{"compound": "hexagonal HfMoN2", "space_group": "P-6m2", "system": "(11-20) slab, 3.6 Å film", "method": "PBE", "work function Φ [eV]": 3.19}
{"compound": "wurtzite BeTe", "space_group": "P63mc", "system": "(11-20) surface, 12.0 Å film", "method": "SevenNet-0 (machine-learned potential)", "surface energy σ [J/m²]": 0.39}
{"compound": "triclinic Zr2SnSiO8", "space_group": "P-1", "method": "MACE-MPA-0 (machine-learned potential)", "modulus of rigidity (Hill average) [GPa]": 98.72, "VRH Young's modulus [GPa]": 253.7, "highest Γ-point phonon frequency of the simulation cell [cm^-1]": 762.6}
{"compound": "monoclinic Hf2TiS3Se3", "space_group": "Cm", "system": "atomically thin sheet, 1 layer", "method": "LDA", "electron affinity (EA) [eV]": 5.65}
{"compound": "TaWMo2", "space_group": "Cmm2", "system": "(010) surface, 9.1 Å film", "method": "PBE", "mean distance to the closest neighbouring atom [Å]": 2.717, "film thickness t from the outermost nuclear positions [Å]": 6.965, "minimum nearest-neighbour distance [Å]": 2.686}
{"compound": "rhombohedral Sb2Se2Te", "space_group": "R3m", "system": "atomically thin sheet, 3 layers", "method": "PBE+D3(BJ)", "remark": "doubtful: the gap is so narrow that the bands may be crossed or inverted", "calculated bandgap energy [eV]": 0.09}
{"compound": "rhombohedral MnZrO3", "space_group": "R3c", "system": "In dopant on a Mn site (In_Mn), 1 in 8", "method": "r2SCAN", "total magnetic moment per cell [μ_B]": 4, "largest single-site spin moment (m_max) [μ_B]": 4.480}
{"compound": "rhombohedral Si3C2", "space_group": "R-3m", "system": "neutral C antisite on the Si site (C_Si) (next to 1 C), 40-atom cell, Si-rich", "method": "r2SCAN+rVV10", "remark": "doubtful: it includes the strain energy of another functional's geometry", "energy of formation [eV]": -0.37}